Calculated properties

Compound & Symmetry & Functional & Remark & Formation energy [eV atom⁻¹] & experimental value \\
\hline
SiC & P6_3/mmc, no. 194 & r²SCAN+D3(BJ) & - & 0.4 & SiC (phase not stated): formation enthalpy -65.3 kJ/mol, or -0.338 eV/atom (298 K, marked uncertain) \\
Zr3GeO8 & P4/mmm, no. 123 & SevenNet-l3i5 (machine-learned potential) & - & -2.7 & - \\
ordered PtGe0.25Si0.75 & P2_1, no. 4 & DFT (PBEsol) & - & -0.7 & - \\
β-MoNi4 & - & MACE-MPA-0 (machine-learned potential) & - & -0.1 & - \\
LiPtAgGa & F-43m, no. 216 & DFT-LDA & - & -0.5 & - \\
HfSi3C2Ge2 & Pm, no. 6 & DFT (r2SCAN) & - & 0.1 & - \\
rock-salt CoH & - & DFT (PBEsol) & - & -0.1 & - \\
TaSn2S6 & P-3m1, no. 164 & PBE+D3(BJ) & - & -0.7 & - \\
TaWO4 & Pmn2_1, no. 31 & DFT (PBEsol) & - & -2.3 & - \\
CsSbI4 & Cmmm, no. 65 & PET-MAD-S 1.6 (machine-learned potential) & - & -0.9 & - \\
AgFeHf2O6 & R3, no. 146 & DFT (PBE) & - & -2.2 & - \\
TiMo2N3 & P6_3/mmc, no. 194 & PET-OMat-S (machine-learned potential) & - & -0.8 & - \\
Ba2TiSbS6 & P-3m1, no. 164 & PET-OMAD-S (machine-learned potential) & - & -1.3 & - \\
YGaO3 & C2/m & SevenNet-l3i5 (machine-learned potential) & - & -2.7 & - \\
In2Ga2SSe3 & P3m1, no. 156 & DFT-LDA & doubtful: it includes the strain energy of another functional's geometry & -0.5 & - \\
Cd2AsCl & P3m1, no. 156 & DFT (r2SCAN) & doubtful: it includes the strain energy of another functional's geometry & -0.5 & - \\
TiPbCSn & Pmm2, no. 25 & DFT (PBEsol) & - & 0.9 & - \\
Ge2Ga2Te5 & P-3m1, no. 164 & DFT-LDA & - & -0.1 & - \\
Zr3CN2 & C2/m, no. 12 & PW91 & doubtful: it includes the strain energy of another functional's geometry & -1.6 & - \\
W3Cr3Ga2 & Pmm2, no. 25 & DFT (r2SCAN) & doubtful: it includes the strain energy of another functional's geometry & 0.2 & - \\
YCu4Al8 & I4/mmm, no. 139 & revTPSS & doubtful: it includes the strain energy of another functional's geometry & -0.3 & - \\
Al4AsPSb2 & Fmm2 & DFT (PBE) & - & -0.3 & - \\
Ba2RuTaO6 & P4/mmm, no. 123 & DFT (r2SCAN) & - & -2.7 & - \\
MoCr3O8 & Cmmm & DFT (PBEsol) & doubtful: it includes the strain energy of another functional's geometry & -2.0 & - \\
CaHoMn2O6 & Pmn2_1, no. 31 & PBE+U & - & -2.8 & - \\
Hf2TiC3 & I4/mmm, no. 139 & r²SCAN+SOC & - & -1.1 & - \\
Zr3Si3N8 & R3 & DFT-LDA & doubtful: it includes the strain energy of another functional's geometry & -1.4 & - \\
Cu3GaN & Pm-3m & DFT-LDA & - & 0.2 & - \\
MoSeTe & P-6m2, no. 187 & DFT (PBE) & doubtful: it includes the strain energy of another functional's geometry & -0.4 & - \\
BaGeO2S & P4/mmm, no. 123 & MACE-MPA-0 (machine-learned potential) & - & -1.5 & - \\
Ni4AuCuSn2 & R-3m, no. 166 & PET-OMat-S (machine-learned potential) & - & -0.1 & - \\
ordered W0.25Mo0.75Ni & P-6m2, no. 187 & DFT (PBE) & - & 0.1 & - \\